DFT results

rev-vdW-DF2 run on reaction Rh(MeCp)(chd)* + O* → Rh(MeCp)* + cyclo[CH(O)CHCH2CH2CHCH]* on Rh(211) precovered with 7.9 O per nm², 1.78 nm² cell, chd: 1,3-cyclohexadiene (remark: this method missed its lab check on clean surfaces' barriers; the layer rearranges into a higher form than its reference, and a lower one may exist; the barrier may be too low, as DFT didn't follow the whole path; an earlier saddle may be higher; it binds differently on the clean surface; the clean surface's cell may differ in width) finished: transition-state destabilization relative to the clean surface, both energies referenced to the gas (positive = less stable) = 2.32 eV
rev-vdW-DF2 run on dissociation of adsorbed MoOCl₄ into adsorbed MoCl₄ and O on Zn-precovered Mo(110) (14.3 Zn atoms per nm²), periodic surface cell of 1.12 square nanometres (remark: this method missed its lab check on clean surfaces' barriers; only an estimate, as no saddle converged; it binds differently on the clean surface) finished: transition-state destabilization relative to the clean surface, both energies referenced to the gas (positive = less stable) = 5.06 eV
r²SCAN+rVV10//rev-vdW-DF2 run on the reaction Ir(C2H4)2(Cp)* → Ir(C2H4)(Cp)* + C2H4* on Ir(211) precovered with 7.7 O per nm², 1.82 nm² cell (remark: the same calculation in rev-vdW-DF2 missed its lab check on clean surfaces' barriers; the clean surface was searched harder than the layer; it binds differently on the clean surface; the clean surface's value is doubtful) finished: transition-state destabilization relative to the clean surface, both energies referenced to the gas (positive = less stable) = 3.91 eV
rev-vdW-DF2 run on step CH₃CH₂OH* → CH₃CHOH* + H* on hfac-precovered Ru(0001) (1.3 hfac/nm²), 1.59 nm² cell, hfac: hexafluoroacetylacetonate (remark: this method missed its lab check on clean surfaces' barriers; the clean surface's cell may differ in width) finished: transition-state destabilization relative to the clean surface, both energies referenced to the gas (positive = less stable) = -0.29 eV
optB88-vdW//rev-vdW-DF2 run on reaction SiH₂I₂* → SiHI₂* + H* on Si-terminated CoSi₂(111) precovered with 3.6 CO per nm², periodic surface cell of 1.12 square nanometres (remark: the same calculation in rev-vdW-DF2 missed its lab check on clean surfaces' barriers; the clean surface's value is doubtful) finished: transition-state destabilization relative to the clean surface, both energies referenced to the gas (positive = less stable) = 0.27 eV